{"compound": "SnReS2Se2", "space_group": "C2/m", "method": "mBEEF", "net magnetic moment μ [Bohr magnetons per atom]": 0.42}
{"compound": "NbFe4Rh", "space_group": "F-43m", "system": "spin arrangement: tetrahedral", "method": "LDA", "net magnetic moment μ [Bohr magnetons per atom]": 0.00}